Calculated properties

Crystal & Case & Method & Remark & ⁷¹Ga C_Q [MHz] & ηQ \\
\hline
low-density amorphous InGaZnO4 (5.53 g/cm³) & Ga atom (bonded to 4 O; 3.94 Å from the defect) at an O vacancy holding one H (charge +1; as H on metal; the missing O was bonded to 2 In and 1 Zn; nearest metals In at 2.1 Å, In at 2.1 Å, Zn at 2.7 Å, Zn at 3.6 Å and Zn at 3.6 Å) & DFT-r2SCAN & such values missed their lab check; a learned potential made the glass & -24.0 & 0.50 \\